DFT results

With evGW@r²SCAN, we obtain for trigonal KLaSe₂ (potassium lanthanum selenide) in P3̄m1, no. 164 a calculated electronic band gap of 4.12 eV.